DFT results

[HSE06 on r2SCAN geometries] indium gallium oxide (amorphous, 1 In per 5 Ga), Ga atom (bonded to 5 O; 2.77 Å from the defect) at an O vacancy with one H 4.1 Å away (charge +1; as H on metal; the missing O was bonded to 3 Ga; the metals nearest to the vacant site are Ga at 2.2 Å, Ga at 2.6 Å, Ga at 2.9 Å, Ga at 3.1 Å and Ga at 3.1 Å) (remark: such values missed their lab check; a learned potential made the glass; the sign means little, as η is near 1): ⁷¹Ga NMR quadrupolar coupling parameter C_Q = -15.7 MHz
[r²SCAN] amorphous In-Ga-Zn oxide (In:Ga:Zn = 1:4:1), Ga atom (bonded to 5 O; 2.72 Å from the defect) at interstitial H (charge -1; as a hydroxyl; nearest metals Ga at 2.5 Å, Ga at 2.5 Å, Ga at 2.7 Å, Ga at 2.9 Å and Zn at 2.9 Å) (remark: such values missed their lab check; a learned potential made the glass; metals trap two of the electrons, and in HSE06 such forms are almost never as stable as charge +1; includes a lasting rearrangement of the glass): ⁷¹Ga NMR quadrupolar coupling parameter C_Q = -13.5 MHz, quadrupolar asymmetry = 0.84
[LAK on r2SCAN geometries] a-In–Ga–Zn–O with cation ratio In:Ga:Zn = 2:3:1, Ga atom (bonded to 4 O; 2.53 Å from the defect) at interstitial H (charge +1; as a hydroxyl; nearest metals Ga at 2.5 Å, In at 2.6 Å, In at 2.6 Å, In at 2.8 Å and Zn at 3.2 Å) (remark: such values missed their lab check; a learned potential made the glass; includes a lasting rearrangement of the glass): ⁷¹Ga NMR quadrupolar coupling parameter C_Q = 8.9 MHz
[LAK on r2SCAN geometries] amorphous Ga-Zn oxide (Ga:Zn = 2:1), Ga atom (bonded to 4 O; 3.88 Å from the defect) at interstitial H (charge +1; as a hydroxyl; nearest metals Ga at 2.3 Å, Ga at 2.6 Å, Ga at 2.7 Å, Ga at 3.1 Å and Ga at 3.3 Å) (remark: such values missed their lab check; a learned potential made the glass; includes a lasting rearrangement of the glass): ⁷¹Ga NMR quadrupolar coupling parameter C_Q = 11.1 MHz